[rev-vdW-DF2] trigonal Ge1 Se6 Sn2 [P-31m], +1.2% biaxial strain parallel to (0001): average volume per atom = 25.6 Å³/atom
[PBEsol] orthorhombic Al1 Nb1 O4 [Imm2]: average volume per atom = 16.8 Å³/atom